Calculated properties

- As1 Mg1 P1 Sn1 (I212121, #24), Mössbauer hyperfine parameters of 119Sn: r2SCAN+rVV10 isomer shift against CaSnO3 or SnO2 (Sn) 1.65 mm/s, quadrupole splitting (Sn) 0.07 mm/s, field gradient Vzz (Sn) -0.82 ×10²¹ V/m², field gradient's asymmetry (Sn) 0.42
- half-Heusler ThNiSn, Mössbauer hyperfine parameters of 119Sn: r²SCAN isomer shift against CaSnO3 or SnO2 (Sn) 1.77 mm/s, quadrupole splitting (Sn) 0.00 mm/s
- Ac1 Rh3 Sn2 (P6/mmm, #191), Mössbauer hyperfine parameters of 119Sn: r²SCAN isomer shift against CaSnO3 or SnO2 (Sn) 1.62 mm/s, quadrupole splitting (Sn) 1.20 mm/s, field gradient Vzz (Sn) -14.5 ×10²¹ V/m², field gradient's asymmetry (Sn) 0.00
- Sr3AuSn3Bi2 (P-62m), 119Sn Mössbauer spectrum: r2SCAN+rVV10 isomer shift against CaSnO3 or SnO2 (Sn) 2.51 mm/s, quadrupole splitting (Sn) -0.83 mm/s, field gradient Vzz (Sn) 9.55 ×10²¹ V/m², field gradient's asymmetry (Sn) 0.58
- Fe3Sn (Pmmn), 119Sn Mössbauer spectrum: r²SCAN isomer shift against CaSnO3 or SnO2 (Sn) 1.48 mm/s, quadrupole splitting (Sn) -0.23 mm/s, field gradient Vzz (Sn) 2.66 ×10²¹ V/m², field gradient's asymmetry (Sn) 0.40
- Au4 Sb3 Sn1 Sr2 (P-4m2, #115), Mössbauer hyperfine parameters of 119Sn: r2SCAN+rVV10 isomer shift against CaSnO3 or SnO2 (Sn) 2.40 mm/s, quadrupole splitting (Sn) 1.46 mm/s, field gradient Vzz (Sn) -17.6 ×10²¹ V/m², field gradient's asymmetry (Sn) 0.00
- Ba4 Cr1 O12 Sn3 (Im-3m, #229), Mössbauer hyperfine parameters of 119Sn: r²SCAN isomer shift against CaSnO3 or SnO2 (Sn) 0.05 mm/s, quadrupole splitting (Sn) -0.31 mm/s, field gradient Vzz (Sn) 3.74 ×10²¹ V/m², field gradient's asymmetry (Sn) 0.04
- P2 Se6 Sn1 (R3, #146), Mössbauer hyperfine parameters of 119Sn: r2SCAN+rVV10 isomer shift against CaSnO3 or SnO2 (Sn) 1.54 mm/s, quadrupole splitting (Sn) 0.08 mm/s, field gradient Vzz (Sn) -1.02 ×10²¹ V/m², field gradient's asymmetry (Sn) 0.00
- U3Ni3Sn4 (I-43d), 119Sn Mössbauer spectrum: r²SCAN isomer shift against CaSnO3 or SnO2 (Sn) 1.84 mm/s
- Pd2 Sn1 Sr1 (R-3m, #166), Mössbauer hyperfine parameters of 119Sn: r²SCAN isomer shift against CaSnO3 or SnO2 (Sn) 1.63 mm/s, quadrupole splitting (Sn) -1.51 mm/s, field gradient Vzz (Sn) 18.2 ×10²¹ V/m², field gradient's asymmetry (Sn) 0.00
- Ca1 O6 Sn2 Sr1 (Pmc21, #26), Mössbauer hyperfine parameters of 119Sn: r²SCAN isomer shift against CaSnO3 or SnO2 (Sn) 0.07 mm/s, quadrupole splitting (Sn) -0.11 mm/s, field gradient Vzz (Sn) 1.19 ×10²¹ V/m², field gradient's asymmetry (Sn) 0.82
- Ni2 Sn2 Zn3 (P63/mmc, #194), Mössbauer hyperfine parameters of 119Sn: r²SCAN isomer shift against CaSnO3 or SnO2 (Sn) 1.76 mm/s, quadrupole splitting (Sn) 0.03 mm/s